Simulation summary

Task: estimate the harmonic transition-state theory on r²SCAN+rVV10//rev-vdW-DF2 result for the elementary step Ni(CH2CHCH2)2* → Ni(CH2CHCH2)(CH2CHCH)* + H* on δ-phase Ni2Si(100) in the b < a < c axis setting (Ni termination) with Si pre-adsorbed at 13.4 per nm² (1.05 nm² of surface per periodic cell) (remark: the same calculation in rev-vdW-DF2 missed its lab check on clean surfaces' barriers; the surface itself rearranges; may be too fast, as any rise to the separated fragments isn't counted).
Answer: log10 of the forward rate constant in s⁻¹ at 200 °C -0.1, log10 of the forward rate constant in s⁻¹ at 300 °C 2.2, log10 of the forward rate constant in s⁻¹ at 400 °C 3.8 and log10 γ at 300 °C, γ = reaction probability per gas-surface collision 0.0

Q: What does PBEsol give for Mn on the Si site at the (111) twin boundary in MnP-type NiSi (0.88 at/nm² of solute) (remark: the solute's site lies off the boundary plane)?
A: The μ(Mn solute) is 3.49 Bohr magnetons.

Q: What does ωB97M-V/SMD//B3LYP-D4 give for the third transition state in the aqueous cleavage of the B-O bond of B(OH)2-OSi(OH)3 (a cluster model of borosilicate glass) by HF (1 further explicit water, etchant at 1 mol/L, associative path; at this point: 2 H transfers)?
A: The B–O(leaving group) Wiberg bond index is 0.64, the IAO partial charge of the central B is 0.95 e and the q_IAO(leaving O) is -0.85 e.

Task: estimate the HSE06 result for Mo_Si in 4H-SiC (P6_3mc) (4H polytype, charge 0, spin 1, on the quasi-cubic site of Si, about C3v symmetry, nucleus: Si with 4 C at 1.87 to 1.90 Å, 3.04 Å from the atom with the most spin, mean of 3 alike).
Answer: net spin within the atom's Voronoi cell 0.017 electrons, integrated s spin density inside the atomic PAW sphere 0.006 electrons, local p-channel spin population (PAW-sphere projection) 0.007 electrons and atomic d spin population ρd (PAW sphere) 0.001 electrons

Task: estimate the RPBE//r²SCAN+rVV10 result for the reaction In(CH3)2* → InCH3* + CH3* (decomposition of an adsorbed fragment; the group's CH3 moves to a surface Al atom that is three or more bonds from its site, and its In atom bonds to a surface As atom that is two bonds from its site) at two bonded surface atoms (Al-CH3 and As-In(CH3)2) on AlAs (110) surface, otherwise clean (cell cross-section 1.36 nm² parallel to the surface) (remark: r2SCAN+rVV10 missed its lab check on barriers).
Answer: activation barrier 0.25 eV and energy barrier of the reverse step 0.16 eV

Q: What does rev-vdW-DF2 give for cleavage of the ring–SiH3 bond in cyclo[CH(SiH3)CHCHCHCH]*, giving (Cp)* and SiH3*, on the (110) face of the tetragonal phase of MoSi2 terminated by Mo/Si (remark: this method missed its lab check; the barrier may be far too high, as the path may not begin at the reactant's lowest pose)?
A: The energy barrier for the surface reaction from the adsorbed initial state is 1.08 eV and the transition-state energy relative to the gas-phase reactant is -1.39 eV.

Task: estimate the DD-PBE0 on HSE06 geometries result for the Si_Hf–Nb_Hf complex in baddeleyite-type HfO2 (charge -1, spin 1, about C1 symmetry, nucleus: Hf with 7 O at 2.04 to 2.27 Å, 3.3 Å from the atom with the most spin) (remark: hardly checked against measurements for such a metal; the isotropic part lacks core polarization).
Answer: isotropic component of the ¹⁷⁷Hf hyperfine tensor 3.97 MHz and axial part (A∥ − A_iso)/2 of the ¹⁷⁷Hf hyperfine tensor -0.16 MHz

Q: What does r2SCAN give for an In atom (bonded to 5 O at 2.06 to 2.20 Å) in amorphous In-Ga oxide (In:Ga = 1:1) (defect-free, quenched sample 8) (remark: such values missed their lab check, which had only other elements; a learned potential made the glass; the sign means little, as η is near 1)?
A: The ¹¹⁵In quadrupolar coupling constant C_Q is -151 MHz and the ηQ is 0.93.

Q: What does r2SCAN give for an extra Al atom in borosilicate glass with four B to 15 Si (charge +1, mean over cells) (remark: not checked against measurements; the glass is a bond-switching model)?
A: The migration barrier over 10 Å from the lowest-energy site is 2.37 eV.

Q: What does transition-state theory on RPBE with r²SCAN+rVV10's prefactor give for a lone Au atom adsorbed on Al(111) with both in-plane lattice constants expanded by 1.5% (remark: not checked against measurements)?
A: The adatom hop rate per path along the easy diffusion direction at 25 °C is 1.4e+10 s⁻¹ and the adatom hop rate per path along the easy diffusion direction at 100 °C is 3.7e+10 s⁻¹.

Q: What does TASK on r²SCAN geometries give for ZnO (P63mc) with P on 6.25% of the Zn sites (2.6×10²¹ cm⁻³) (periodic array of neutral dopants, at the undoped r2SCAN lattice, site symmetry m, no spin-orbit coupling) (remark: not checked against measurements; the Fermi level is uncertain)?
A: The penetration of the Fermi level into the conduction band is 1.274 eV.

Task: estimate the HSE06 result for a-In-Ta-O (In:Ta = 5:1) containing an H_i defect (per-site values, averaged) (remark: a learned potential made the glass; not checked against measurements; the RPA puts such levels lower in energy; single trapped electrons weren't searched, and may be lower in hybrids; some of its traps are shallow in r2SCAN, and may ionise in a larger cell).
Answer: (-/+) thermodynamic transition level below the conduction band edge -0.53 eV and Ec − E(+1/-1), both charge states taken after any downhill hop -0.57 eV

Task: estimate the r²SCAN on HSE06 geometries result for the V_Ga–Sn_Ga complex in beta-Ga2O3 (C2/m) (charge -1, spin 1/2, on the Ga site with 4 O at a mean 1.84 Å and the Ga site with 4 O at a mean 1.84 Å, about Cs symmetry, nucleus: Sn with 6 O at 2.02 to 2.06 Å, part of the defect, 3.71 Å from the atom with the most spin) (remark: this charge is never the stable one).
Answer: net spin within the atom's Voronoi cell 0.000 electrons

Q: What does r²SCAN ΔSCF on r²SCAN+rVV10 geometries give for an O atom (bonded to C, and to 3 La of the surface) of intact adsorbed Mo(CO)6 on bare (0001)-oriented slab of hexagonal La2O3 (θ = 0.83 nm⁻²) (remark: its lab check passed, but had no case like this; the substrate's O line converged slowly; a bond of the surface opens; a little less sure, as it converged slowly)?
A: The O 1s core-level shift with respect to the substrate line is 2.47 eV and the final-state (screening) contribution to the O 1s binding energy shift from the substrate line is 0.68 eV.

Q: What does optB88-vdW//rev-vdW-DF2 give for HCOOH(ads) → CHOH(ads) + O(ads) on acetylacetonate-covered Ir(111) (1.9 ligands/nm²) (1.61 nm² cell, acac: acetylacetonate) (remark: not checked against measurements)?
A: The ΔEr (each adsorbed species calculated separately) is 0.23 eV.

Task: estimate the DD-PBE0 on HSE06 geometries result for Si on As's site next to a vacancy of As in zinc-blende GaAs (F-43m) (charge -1, spin 1/2, about C1 symmetry, nucleus: As with 4 Ga at 2.45 to 2.49 Å, 2.49 Å from the atom with the most spin) (remark: this charge is never the stable one).
Answer: CQ(⁷⁵As) 25.0 MHz and net spin within the atom's Voronoi cell 0.058 electrons

Q: What does HSE06 give for N on O's site with added H near the interface of amorphous Al2O3 on amorphous InGaZnO4 (6.5 Å into the amorphous InGaZnO4 from interface 1) (remark: one site in one model)?
A: The total spin magnetization in charge state +1 is 1 Bohr magnetons and the Hirshfeld spin moment of the N atom carrying the most spin, charge state +1 is 0.68 Bohr magnetons.

Task: estimate the ωB97M-V/SMD//B3LYP-D4 result for the reaction Ge(GeH3)(OH)2-GeH3 + H2O (Ge-Ge cleavage, aqueous, Ge cluster model) (neat H₂O, 2 added explicit H₂O, direct route other than the lowest-lying one located, no intermediate adduct) (remark: this method missed its lab check; ωB97M-V's barriers for Ge and SiGe are far above those from measured etch rates).
Answer: Gibbs free energy barrier at 25 °C (largest rise from the reactants or any preceding minimum) 148.1 kJ mol⁻¹

Task: estimate the r²SCAN+rVV10//rev-vdW-DF2 result for hydrogen transfer to the surface (Si3H8* → SiH3SiHSiH3* + H*) on Si-terminated C54-TiSi2(111) with an initial F adatom density of 15.4 nm⁻² (1.36 nm² of surface per periodic cell) (remark: the same calculation in rev-vdW-DF2 missed its lab check on clean surfaces' barriers; the layer has a lower arrangement that the search missed; the surface itself rearranges; counts from the reactant's rearranged layer; the top may be too high, as its layer is in a higher form than the reactant's; may include a further rebuilding of the surface; it binds differently on the clean surface; the clean surface's value is doubtful).
Answer: change in apparent activation energy relative to the clean surface, both measured from the gas phase 3.04 eV

Task: estimate the RPBE result for Ru at the fcc Cu Σ17(410)[001] symmetric tilt grain boundary (solute coverage of one atom per 0.79 nm²) (remark: only its sign in r2SCAN was checked against measurements).
Answer: ΔW_sep per solute atom (Rice-Wang), solute at the most stable site of either fracture surface, negative for embrittlement 0.01 eV

Q: What does r2SCAN give for Fe at the coincidence interface of Mo(110) with O-terminated α-quartz SiO2(0001) (one solute atom per 1.19 nm², matched at 17:6 surface cells, rotated by 4.7°, SiO2 strained by -0.9% and -4.3%) (remark: not checked against measurements; an idealized interface, with no sites tried inside the SiO2; the partner has distorted)?
A: The minimum segregation energy over all sites, relative to a substitutional site in bulk Mo (negative if bound) is -0.64 eV.

Task: estimate the B3LYP-D4/C-PCM result for the first transition state in the aqueous cleavage of the Ge-Ge bond of Ge(OGeH3)3-GeH3 (a cluster model of germanium under its native oxide) by HF (3 further explicit waters, etchant at 1 mol/L, associative path; at this point: Ge-F forms and 2 H transfers).
Answer: Ge–Ge distance to the leaving group 2.425 Å, imaginary-mode frequency νi (magnitude) 530 cm^-1, forming Ge–F bond distance 2.664 Å and angle θ between the incipient bond and the bond to the leaving group (LG) 71 °

Task: estimate the transition-state theory with Eckart tunneling on PBE0-D3(BJ)//ωB97X-D3(BJ) result for the gas-phase silylation Ti(CH3)2Cp2 + SiH4 → Ti(SiH3)(CH3)Cp2 + CH4 (remark: not checked against measurements).
Answer: log₁₀[k∞(100 °C)/(cm³ molec⁻¹ s⁻¹)] -28.4, log₁₀[k∞(200 °C)/(cm³ molec⁻¹ s⁻¹)] -25.5, log₁₀[k∞(300 °C)/(cm³ molec⁻¹ s⁻¹)] -23.6 and log₁₀[k∞(400 °C)/(cm³ molec⁻¹ s⁻¹)] -22.2

Task: estimate the PBEsol ΔSCF on r²SCAN+rVV10 geometries result for a Hf atom (bonded to 4 Br, and to 2 N of the surface) of intact adsorbed HfBr4 on amorphous Si2N2O with 1.7 NH2, 3.4 OH and 3.4 NH per nm² (coverage 0.85 per nm²) (remark: not checked against measurements; one small patch, and a learned potential made the glass; the surface is metastable, as it has a lower form; less sure for a transition metal in a compound).
Answer: Hf 4f7/2 binding energy shift relative to Hf bonded to 4 Br in gas-phase HfBr4 -1.82 eV

Task: estimate the rev-vdW-DF2 result for SiCH3/Mo5Si3(110) (Si-terminated).
Answer: net atoms-in-molecules (AIM) charge of the adsorbate 0.05 e, ΔWF on adsorption, 1.01 nm² per adsorbate -0.48 eV and upper end of the adsorbate's harmonic vibrational spectrum 3028 cm^-1

Q: What does r2SCAN give for lithium interstitial in amorphous GeSe (net charge +1, mean of the cells) (remark: a learned potential made the glass)?
A: The Bader charge of Li at the migration saddle point is 0.91 e, the transition-state total magnetic moment for migration is 0.0 Bohr magnetons, the nearest-neighbor distance of Li at the transition state of migration is 2.55 Å and the strain energy of the glass at the transition state of migration is 0.14 eV.

Task: estimate the DD-r²SCAN result for Sr on Zr's site in monoclinic ZrO2 (P21/c) (net spin 0 μB at charge 0 and 1 μB at charge -1, in a metastable form at charge 0) (remark: a lower electronic state was found; one charge is never the lowest (negative U); the host also self-traps holes; from an extrapolated curve; such barriers missed their lab check, and real ones can be far lower).
Answer: nonradiative hole capture barrier in the Marcus approximation, charge state -1 before capture 0.23 eV

Q: What does TASK give for an N dangling bond (backed by two Si) with Se in place of the N near the interface of Si3N4 on the polar faces of Al0.25Ga0.75N (Al0.25Ga0.75N(0001) metal face/a-Si3N4 interface 1, 3.3 Å into the Si3N4) (remark: one site in one model; a metastable level in HSE06; includes a wider rearrangement of the stack; the same calculation in HSE06 missed its lab check)?
A: The (0/-1) charge transition level above the VBM of Al0.25Ga0.75N is 3.66 eV and the (-1/-2) charge transition level above the VBM of Al0.25Ga0.75N is 3.46 eV.

Q: What does HSE06 ΔSCF on r²SCAN geometries give for a hydroxyl's O at interstitial H (charge +1) in a-GaZnO (Ga:Zn = 1:5) (remark: a learned potential made the glass; without the cell's charged background, about 0.2 eV higher per unit of positive charge; some sites include a lasting rearrangement of the glass)?
A: The ΔEB(O 1s) relative to the O average in the defect-free film (mean of 28 sites) is 1.51 eV, the O 1s chemical shift with respect to the average O 1s binding energy in the defect-free film, lowest of 28 sites is 0.50 eV, the O 1s core-level binding energy shift relative to the O average in the defect-free film (maximum over 28 sites) is 2.33 eV, the chemical shift of the O 1s binding energy with respect to its average in the defect-free film, averaged over the 5 O atoms bound to 1 Ga and 2 Zn is 2.06 eV and the average O 1s binding energy shift of the 19 O atoms coordinated by 3 Zn, with respect to the O average in the defect-free film is 1.44 eV.

Q: What does HSE06 give for the Mg_Si–B_Si complex in beta-Si3N4 (charge 0, spin 1/2, about C1 symmetry, nucleus: Si with 4 N at 1.70 to 1.92 Å, 2.72 Å from the atom with the most spin) (remark: the isotropic part lacks core polarization)?
A: The smallest-magnitude principal value of the ²⁹Si hyperfine tensor is -38.0 MHz, the intermediate-magnitude principal value of the ²⁹Si hyperfine tensor is -38.5 MHz and the largest-magnitude principal component of A(²⁹Si) is -51.2 MHz.

Q: What does a collision-limit estimate on CCSD(T)//PBE0-D3(BJ) give for the gas-phase reaction PtI3 → PtI2 + I (remark: not checked against measurements; spin-orbit coupling is treated only roughly; a large T1 diagnostic; the program warned about an electronic state)?
A: The log10 of an upper bound on the high-pressure rate constant in s⁻¹ at 200 °C is 0.2, the log10 of an upper bound on the high-pressure rate constant in s⁻¹ at 300 °C is 2.8 and the log10 of an upper bound on the high-pressure rate constant in s⁻¹ at 400 °C is 4.5.

Task: estimate the ωB97M-V/SMD//B3LYP-D4 result for the first transition state in the aqueous oxidation of the Si-Si bond of SiF-Si at a corner of a ten-atom cage cut from silicon and capped with H, as on a (111) face (a cluster model of silicon) by H2O2 with F⁻ (3 further explicit waters, etchant at 1 mol/L, its parts already together, multistep oxidation; at this point: Si-O forms and 2 H transfers).
Answer: Si(central)–Si(leaving) Wiberg index 0.93, IAO partial charge of the central Si 0.71 e, q_IAO(leaving Si) 0.19 e and Si-O WBO (bond being formed) 0.25